rhombohedral NiSnO3 (space group R3c) by r2SCAN+U => ab-plane hole mass 7.3 m₀, hole effective mass along the c axis 4.4 m₀
hexagonal Ti3Ni2RhGa3 (space group P-62m) by r²SCAN => partial DOS of Ti 3d states at EF per eV and Ti atom 0.61, partial DOS of Ni 3d states at EF per eV and Ni atom 0.48, partial DOS of Rh 4d states at EF per eV and Rh atom 0.37, partial DOS of Ga 4s states at EF per eV and Ga atom 0.014, partial DOS of Ga 4p states at EF per eV and Ga atom 0.20
hexagonal PaSi2 (space group P6/mmm) by r²SCAN => heat of formation -0.5 eV atom⁻¹
rhombohedral NdSb5O12 (space group R-3m) by r²SCAN => mn* parallel to the (001) plane 1.3 m₀, electron effective mass along the c axis 1.8 m₀
AgMnO2 (space group Cmcm) by r2SCAN+U => electron effective mass along the c axis 0.74 m₀, me* along a 0.79 m₀, b-axis electron effective mass 1.9 m₀
Ca2Ni3ZnGe4 (space group P-4m2) by r²SCAN => width of the hyperbolic frequency range 0.00 eV, interband ε2 averaged over 800–2500 nm 31
rhombohedral HoCo12B6 (space group R-3m) by r²SCAN => Drude plasma frequency 2.77 eV, rms Fermi velocity ⟨v_F²⟩^(1/2) 2.19 ×10⁵ m/s, ρλ 16.9 ×10⁻¹⁶ Ω m², lowest Drude plasma frequency 2.45 eV, highest plasma frequency ωp in any direction 2.91 eV, resistivity × MFP along the best axis 16.7 ×10⁻¹⁶ Ω m²
orthorhombic Ca3SnCl2 (space group Immm) by r2SCAN+rVV10 => heat of formation -1.7 eV atom⁻¹
trigonal AcRhRuO6 (space group P312) by r²SCAN => mean atomic volume 14 Å³/atom
tetragonal SrCoZn2Ga (space group P4/mmm) by r²SCAN => modulus of the cobalt nuclear quadrupole coupling e²Qq/h 12.0 MHz, frequency of the uppermost Co NQR line 2.57 MHz, Vzz(Zn) -11.8 ×10²¹ V/m², asymmetry parameter η of the Zn EFG tensor 0.10, modulus of the zinc nuclear quadrupole coupling e²Qq/h 34.7 MHz, frequency of the uppermost Zn NQR line 10.4 MHz
Nd2Mo4O15 (space group P-1) by r2SCAN shifted to the HSE06 gap => RI at 589 nm (vibration direction 24° from a) 2.05, refractive index n for 589 nm light polarised at 39° to the c axis 2.07, RI at 589 nm (vibration direction 47° from b) 2.10
tetragonal Pd2Ag2Zn (space group I4/mmm) by r²SCAN (remark: metallic, and in good metals electrons carry most of the heat) => Pugh's ductility index (B/G) 3.02, longitudinal sound velocity 4.26 km/s, shear wave velocity 2.04 km/s, average elastic wave velocity vm 2.30 km/s, Debye temperature θD 275 K, glass limit of κ_lat 0.75 W/m·K
ZrRh4Zn3 (space group R-3m) by r²SCAN => Drude plasma frequency 4.58 eV, rms Fermi velocity ⟨v_F²⟩^(1/2) 5.18 ×10⁵ m/s, ρλ 12.6 ×10⁻¹⁶ Ω m², lowest Drude plasma frequency 4.20 eV, highest plasma frequency ωp in any direction 4.76 eV, resistivity × MFP along the best axis 11.9 ×10⁻¹⁶ Ω m²
hexagonal Sc2Fe3Co (space group P6_3/mmc) by r²SCAN => absorption cross section per unit volume of a small sphere in water from 400 to 700 nm 15 μm²/μm³, absorption cross section per unit volume of a small sphere in water from 700 to 1350 nm 4.1 μm²/μm³
cubic NbFeCoIn (space group F-43m) by r²SCAN => interband ε2 at 3 eV 23, interband ε2 at 5 eV 8.3
monoclinic Na3TmI6 (space group C2) by HSE06 (remark: 4f levels left out) => calculated smallest direct gap 4.50 eV, calculated band gap in the presence of spin-orbit coupling 4.09 eV, calculated lowest direct bandgap including spin-orbit interaction 4.32 eV
tetragonal Co4Ni15Pd (space group P4/mmm) by r²SCAN => spontaneous magnetization 1.04 T, Fermi-level spin polarization -73 %
orthorhombic Ta2Ru5Si (space group Pbam) by r²SCAN => heat of formation -0.5 eV atom⁻¹
orthorhombic Ba6MgZn5 (space group Cmmm) by r²SCAN => absorption cross section per unit volume of a small sphere in water from 400 to 700 nm 35 μm²/μm³, absorption cross section per unit volume of a small sphere in water from 700 to 1350 nm 8.9 μm²/μm³
Mg3Au2 (space group P-3m1) by r²SCAN => absorption cross section per unit volume of a small sphere in water from 400 to 700 nm 17 μm²/μm³, absorption cross section per unit volume of a small sphere in water from 700 to 1350 nm 5.9 μm²/μm³
Rb3Tl2S4 (space group C2/c) by r2SCAN+rVV10 => mean Bader basin volume V_Bader of Rb 29.8 Å^3, mean Bader basin volume V_Bader of Tl 26.7 Å^3, mean Bader basin volume V_Bader of S 38.1 Å^3
orthorhombic Zn2Te3O7(TeO3) (space group Pnma) by r²SCAN => m*h,a 1.6 m₀, m*h,b 3.1 m₀, hole effective mass along the c axis 28 m₀
K3Zn2F8 (space group R-3m) by r²SCAN => heat of formation -2.5 eV atom⁻¹
La2PdAl (space group P4/mmm) by r²SCAN => CIE L* 81, a* coordinate in CIELAB color space 2, yellowness (b*) 5, chroma C* 5